{"compound": "hydroxylated α-cristobalite SiO2(101) (single silanols, 4.9 OH/nm²)", "system": "band of the rock of CH3 bonded to Si (mixed with the antisymmetric Si-C stretch of CH3 bonded to Si; the 3rd highest in wavenumber of 3 such; 2 modes per cell) at the reacting site before the step O-SiMe3* + Sn(NMe2)4 → O-Sn(NMe2)3* + SiMe3(NMe2) (earlier: SiMe3(NMe2) binds at O-H and loses NMe2 as HNMe2), 1.6 nm² supercell", "method": "PBEsol", "remark": "not checked against measurements", "IR intensity per cell with the field normal to the surface [km/mol]": 0.2}
{"compound": "Cu", "space_group": "Fm-3m", "system": "randomly placed As atoms on Cu sites, 2.9 per 100 lattice sites, atoms at rest, averaged over directions", "method": "PBEsol + Kubo-Greenwood", "residual (zero-temperature) resistivity [μΩ cm]": 14.7, "residual resistivity per unit defect concentration [μΩ cm per % of sites]": 5.1}
{"compound": "the reaction Ir(C2H4)2(Cp)* → Ir(C2H4)2* + (Cp)* on Ir(211) precovered with 7.7 CO per nm²", "system": "1.82 nm² cell", "method": "harmonic transition-state theory on optB88-vdW//rev-vdW-DF2", "remark": "the same calculation in rev-vdW-DF2 missed its lab check on clean surfaces' barriers; the barrier may be too high, as the path starts above the reactants' lowest state; DFT didn't follow the whole path; may be too fast, as any rise to the separated fragments isn't counted", "log10(k1/s⁻¹), forward step, T = 200 °C": -15.4, "log10(k1/s⁻¹), forward step, T = 300 °C": -10.5, "log10(k1/s⁻¹), forward step, T = 400 °C": -7.1, "log10 of the reactive sticking probability at 300 °C, assuming no blocking by the layer": -15.0}
{"compound": "adsorbate-free Au(111) surface", "system": "ordered monolayer of the amine C18H39N (R-NH2 → RNH2*, R = octadecyl), coverage 5.49 molecules nm⁻², 2 per surface cell", "method": "optB88-vdW on rev-vdW-DF2 geometries", "remark": "not checked against measurements; without the herringbone reconstruction; not every molecule is bonded to the surface", "grafting energy per molecule from the vapour onto the ungrafted surface (favourable when negative) [eV]": -2.72}
{"compound": "bulk Ge (Fd-3m) containing Cd_Ge defects at a site fraction of 1.56% (6.8×10²⁰ cm⁻³)", "system": "periodic charge-neutral doping, pristine r2SCAN lattice constants, SOC not included, using the L-valley conduction band edge", "method": "r2SCAN", "remark": "not checked against measurements; the band is ill-defined at some k-points; the mass is rough, as the band is strongly mixed", "Fermi-surface band velocity as a fraction of the undoped band's, corrected for folding by the dopant superlattice": 0.94}
{"compound": "Mo/o-ZrO2/Mo stack in short circuit ((001)-oriented Pca2_1 film, (110)-oriented metal)", "system": "8 cation planes thick, bcc Mo strained to fit the film, abrupt single-domain model, polarization counted from cubic fluorite, with 1/2 N added for each outermost cation at its top interface, at the bottom electrode", "method": "LDA on r2SCAN+rVV10 geometries", "remark": "the same calculation in r2SCAN+rVV10 missed its lab check; includes any change in the interface's bonding", "change in the interfacial barrier EC − EF on ferroelectric switching (P away from minus toward the electrode) [eV]": -0.07}
{"compound": "a-In-Zn-O (cation ratio In:Zn = 5:1)", "system": "H atom (neighbours Zn at 1.76 Å (which has 4 O), In at 2.01 Å (4 O); nearest O at 2.63 and 2.80 Å) at interstitial H (charge -1; as H on metal; nearest metals Zn at 1.8 Å, In at 2.0 Å, In at 3.3 Å, In at 3.3 Å and In at 3.4 Å)", "method": "LAK on r2SCAN geometries", "remark": "such values missed their lab check, which had only other elements; a learned potential made the glass; usually not the lowest form at this charge", "electric quadrupole coupling constant C_Q of the ²H nucleus [MHz]": 0.049, "η (EFG)": 0.30}
{"compound": "amorphous In-Ga-Zn oxide (In:Ga:Zn = 3:1:1)", "system": "Ga atom (bonded to 5 O; to 6 O without the defect; 3.57 Å from the defect) at interstitial H (charge -1; as H on metal; nearest metals In at 1.8 Å, In at 2.2 Å, In at 2.8 Å, Ga at 3.6 Å and In at 3.6 Å)", "method": "r2SCAN", "remark": "not checked against measurements; a learned potential made the glass; the structure isn't a minimum in HSE06; usually not the lowest form at this charge; includes a lasting rearrangement of the glass; without the cell's charged background, about 0.2 eV higher per unit of positive charge; with the core hole its sign may differ", "initial-state Ga 1s binding energy relative to the average for gallium in the defect-free film [eV]": -0.47, "initial-state Ga 1s core-level shift (CLS) from the same atom's binding energy in the pristine structure [eV]": -0.15}
{"compound": "Me-amd* + SiH3* formation from SiH3N(C(CH3)(NCH3))(CH3)* on (110)-oriented, Co/Si-terminated CoSi2", "system": "Me-amd: N,N'-dimethylacetamidinate", "method": "RPBE//rev-vdW-DF2", "remark": "not checked against measurements", "surface reaction energy ΔE, each adsorbate in its own cell [eV]": -1.79}
{"compound": "tetragonal Al2AsSb", "space_group": "P-4m2", "system": "interstitial Si atom, ordered alloy, chemical potentials referenced to the elemental phases", "method": "r2SCAN+rVV10 with HSE06 band edges", "remark": "a lower state may be missing; not checked against measurements", "E_form (EF at midgap) [eV]": 2.81, "favored charge state for the Fermi level at the gap center [e]": 2}
{"compound": "O diffusion along the coincidence-site-lattice interface between Cu(111) and β-Si3N4(0001)", "system": "9:1 supercell match, relative rotation 0°, with the strain (-0.3% and -0.3%) applied to Si3N4", "method": "r2SCAN", "remark": "this method missed its lab check; an idealized interface", "segregation energy relative to the most stable site in bulk Cu (negative = favourable) [eV]": -2.95}
{"compound": "sublimation 1/2 Ga2(C4H11OSi)2(CH2SiMe3)4(s) → GaC12H33OSi3(g) (C4H11OSi has SMILES C[Si](C)(C)C[O-], CH2SiMe3 has SMILES C[Si](C)(C)[CH2-])", "system": "molecular solid, P-1, 2 f.u. per primitive cell", "method": "rev-vdW-DF2", "remark": "this method missed its lab check on differences between like compounds; probably too high, as the crystal has no thermal expansion or disorder", "ΔS_subl (T = 298 K, P = 1 bar) [J/(mol K)]": 276}
{"compound": "monoclinic O2Zr", "space_group": "P21/c", "system": "substitutional Sc impurity at the Zr site neighboring a substitutional Sc impurity at the Zr site, charge -1, spin 1/2, about C1 symmetry, nucleus: O with 2 Zr at 2.02 to 2.13 Å and 1 Sc at 2.06 Å, 2.79 Å from the atom with the most spin", "method": "DD-PBE0 on HSE06 geometries", "remark": "this charge is never the stable one", "a_iso(¹⁷O) [MHz]": -4.78, "axial component of the ¹⁷O hyperfine tensor, (A∥ − A_iso)/2 [MHz]": -4.85, "¹⁷O quadrupole coupling constant [MHz]": 0.58, "∫(ρ↑ − ρ↓) dV over the atom's Voronoi cell [electrons]": 0.027}
{"compound": "solid Bi2(Et)4Te", "system": "molecular crystal, space group P43212, 4 formula units per primitive cell", "method": "r2SCAN+rVV10//rev-vdW-DF2", "remark": "the same calculation in rev-vdW-DF2 missed its lab check on differences between like compounds; melting and decomposition are ignored; a very soft mode may overstate the entropy and pressure", "log10(p_vap/Pa) at 25 °C": -5.4, "log10(p_vap/Pa) at 100 °C": -0.6, "log10(p_vap/Pa) at 150 °C": 1.6, "log10(p_vap/Pa) at 200 °C": 3.4, "T_subl at p_sat = 1 Torr [K]": 437}
{"compound": "Ge(100)-(2×1)-H with singly H-terminated dimer atoms", "system": "reaction Ge-H* + Ti(OiPr)4 → Ge-Ti(OiPr)3* + iPrOH (ligand exchange on a hydrogen-ended surface), surface cell area 1.28 nm²", "method": "RPBE//r2SCAN+rVV10", "remark": "not checked against measurements; the saddle may be that of another motion", "max(Ej − Ei) over all states i and later states j of the reaction path, including the desorbed state [eV]": 1.37}
{"compound": "(0001)-oriented wurtzite AlN between short-circuited (110)-oriented RhAl electrodes", "system": "8 cation planes thick, CsCl-type RhAl strained to fit the film, abrupt single-domain model, polarized from bottom to top, with one N vacancy in the outermost layer at the top interface, one per 83 Å², neutral cell, planes counted from the interface that the polarization points away from", "method": "r2SCAN+rVV10", "remark": "not checked against measurements; the electrode is strained by up to 6.4%", "out-of-plane polar cation–anion displacement δz in cation plane 1 [angstrom]": 0.57, "out-of-plane polar cation–anion displacement δz in cation plane 2 [angstrom]": 0.58, "out-of-plane polar cation–anion displacement δz in cation plane 3 [angstrom]": 0.58, "out-of-plane polar cation–anion displacement δz in cation plane 4 [angstrom]": 0.58, "out-of-plane polar cation–anion displacement δz in cation plane 5 [angstrom]": 0.58, "out-of-plane polar cation–anion displacement δz in cation plane 6 [angstrom]": 0.58}
{"compound": "W_Mo with adjacent adsorbed H in monolayer 2H-MoTe2 without substrate", "method": "r2SCAN+rVV10", "remark": "the same atoms are lower as another defect; not checked against measurements", "formation energy when neutral (from bcc W, H2 gas and bcc Mo) [eV]": 2.25}
{"compound": "amorphous In-Ga oxide (In:Ga = 2:1)", "system": "O atom (bonded to 1 In and 2 Ga; 2.95 Å from the defect) at an O vacancy holding two H (charge +2; as one H on metal and a hydroxyl; the missing O was bonded to 1 In and 2 Ga; nearest metals Ga at 1.8 Å, Ga at 2.0 Å, In at 2.6 Å, In at 3.3 Å and In at 3.3 Å)", "method": "LAK on r2SCAN geometries", "remark": "such values missed their lab check; a learned potential made the glass; includes a lasting rearrangement of the glass", "¹⁷O C_Q [MHz]": 4.61}
{"compound": "F-covered Rh(111) at a coverage of 1.3 F atoms/nm², starting from the clean surface", "system": "reaction F(g) → F(surface), surface unit cell of 0.75 nm²", "method": "rev-vdW-DF2//r2SCAN+rVV10", "remark": "r2SCAN+rVV10 missed its lab check; its electronic state is in doubt; r2SCAN+rVV10's magnetism here may be an artefact", "average reaction energy from zero to this coverage [eV]": -3.75}
{"compound": "the reaction CH3CNCH2* → CH3C* + CH2N* on Al/Cu-terminated θ-CuAl2(101)", "method": "harmonic transition-state theory on rev-vdW-DF2", "remark": "this method missed its lab check on barriers; a lower minimum than the products' lies just after the saddle", "log10 of the reverse rate constant in s⁻¹ at 300 °C, per site at unit coverages": 3.6}
{"compound": "gas-phase ligand exchange PtH(MeCp)(CH3)2 + BH3 → PtH2(MeCp)(CH3) + BH2CH3", "method": "ωB97X-D3(BJ)", "length of the newly formed Pt–H bond in the first product [angstrom]": 1.55, "Mayer bond order (MBO) of the newly formed Pt–H bond in the first product": 0.87, "q_Pt (Hirshfeld, product 1) [e]": 0.34, "new B–C bond length in the second product [angstrom]": 1.56, "Mayer bond order of the new B-C bond in the second product": 1.16, "Hirshfeld (stockholder) charge on the second product's B atom [e]": 0.18}
{"compound": "hexagonal NV", "space_group": "P-6m2", "system": "In diffusing by the vacancy mechanism, from substitutional In on the N sublattice plus an N vacancy, the most stable pair having In on an V site", "method": "RPBE on r2SCAN geometries", "remark": "not checked against measurements; a structure wasn't relaxed in its final electronic state; an upper bound; activation energies built on it missed their lab check", "in-plane migration barrier, (001) plane [eV]": 3.40, "upper bound on the barrier to 3D long-range migration, Em [eV]": 3.68, "maximum saddle-point energy of the dopant-moving jumps, with the lowest dopant–vacancy pair as zero [eV]": 1.89}
{"compound": "clean Si(001)-2×1, with its top two layers of Ge", "system": "band of the scissor of AsH2 bonded to Ge (one mode per cell) at the reacting site after the step AsH3(g) → AsH2* + H* (at the two atoms of one dimer (bare Ge and bare Ge)), 2.4 nm² supercell", "method": "rev-vdW-DF2", "remark": "not checked against measurements; the product may have lower forms", "IR intensity per cell with the field normal to the surface [km/mol]": 0.1}
{"compound": "cubic O3Y2", "space_group": "Ia-3", "system": "substitutional Ge impurity at the Y site, Y site with O coordination number 6 and average bond distance 2.28 Å, supercell moment 1 μB for charge -2, 0 μB for charge -3", "method": "HISS", "ΔQ (-2/-3) [amu^½ Å]": 2.13, "ΔR_max between charge states -2 and -3 [angstrom]": 0.12}
{"compound": "orthorhombic MoN", "space_group": "Pnma", "system": "interstitial Ga atom", "method": "PBEsol on r2SCAN geometries", "remark": "not checked against measurements; the perfect host can distort, which makes this less sure; it pushes an atom of N off its site", "solution energy of Ga relative to bulk Ga [eV]": 7.20}
{"compound": "Si_Ga substitutional defect near the SiO2/GaN interface, polar-face model", "system": "in GaN, 3.3 Å from interface 1 (GaN (0001), Ga face, against SiO2), 4 N neighbours", "method": "HSE06", "remark": "one site in one model", "net spin moment, q = -1 [Bohr magnetons]": 0.00, "shortest bond length of the Si atom, to N, charge state -1 [angstrom]": 1.722, "intrinsic atomic orbital charge, Si atom, q = -1 [e]": 1.42}
{"compound": "InN (P63mc) at a doping level of 2.0×10²¹ cm⁻³ (6.25% substitution of In by Si)", "system": "neutral dopants arranged periodically, fixed undoped r2SCAN cell, without spin-orbit interaction", "method": "r2SCAN", "remark": "not checked against measurements", "energy of the lowest VBM-derived level in the doped crystal relative to the undoped VBM [eV]": -0.592, "SW of the lowest VBM sublevel [%]": 8, "shift caused by doping in the second lowest of the levels split from the top of the valence band [eV]": -0.037, "VBM spectral weight (second split component from the bottom) [%]": 77}
{"compound": "isolated slab with 6 metal-atom layers built from bulk ferroelectric Pca21 HfO2 in the (010) orientation", "system": "polar axis c, 2×1 cell, bare, doped with 2 N for O and 1 O vacancy per 53 Å² cell, dopants in the second cation layer at the face with the higher vacuum level before doping", "method": "one-shot HSE06 on r2SCAN+rVV10 orbitals and geometries", "remark": "not checked against measurements; the k-mesh can miss a band edge", "ionisation potential at the surface with the higher vacuum level before doping [eV]": 8.49, "IP at the lower-vacuum-level face (pre-doping) [eV]": 8.81, "EA of the face with the higher vacuum level before doping [eV]": 3.44, "χ, face with the lower vacuum level pre-doping [eV]": 3.76, "computed band gap (counting any surface states) [eV]": 5.0}
{"compound": "cubic Al2Pt", "space_group": "Fm-3m", "system": "isolated [100] nanowire with a diameter of 0.82 nm, made, 18-atom Al12Pt6 repeat unit", "method": "r2SCAN", "mean bond-length relaxation (d_relaxed − d_ideal)/d_ideal from the ideal cut [%]": -2.3, "maximum transverse internuclear separation d_max in the wire [angstrom]": 7.1}
{"compound": "the gas-phase protolysis SiCl4 + CH3CH2OH → SiCl3OCH2CH3 + HCl", "method": "CCSD(T)//ωB97X-D3(BJ)", "heat of reaction ΔH at 298 K [kJ mol⁻¹]": -35.8}
{"compound": "non-crystalline In–Ga–Zn oxide with [In]:[Ga]:[Zn] = 1:1:2", "system": "O atom (bonded to 2 Ga and 1 Zn; 3.74 Å from the defect) at interstitial H (charge -1; as H on metal; nearest metals Ga at 1.6 Å, In at 2.2 Å, Zn at 2.6 Å, Zn at 2.7 Å and Ga at 3.6 Å)", "method": "r2SCAN", "remark": "not checked against measurements; a learned potential made the glass; usually not the lowest form at this charge; includes a lasting rearrangement of the glass; without the cell's charged background, about 0.2 eV higher per unit of positive charge; with the core hole its sign may differ", "initial-state O 1s binding energy relative to the average for oxygen in the defect-free film [eV]": 0.08, "initial-state O 1s core-level shift (CLS) from the same atom's binding energy in the pristine structure [eV]": -0.13}
{"compound": "SiO2/Si0.75Ge0.25(001) strained to Si", "system": "Si atom (bonded to 1 O at 1.64 Å, 2 Si at 2.33 to 2.35 Å and 1 Ge at 2.39 Å; bonded to the added O; 1.0 Å into the Si0.75Ge0.25 from the interface) at a Si dangling bond (backed by two Si and one Ge, a model of the Pb1 centre) with added OH (charge 0; 0.2 Å into the amorphous SiO2 from the interface) in a stack", "method": "r2SCAN ΔSCF on HSE06 geometries", "remark": "atoms' shifts narrowly missed their lab check; one small model of the interface; the alloy is an ordered stand-in; the frozen core made Si's shifts 12% too large in test molecules", "Si 2p core-level shift relative to the same atom in the defect-free structure [eV]": 0.68}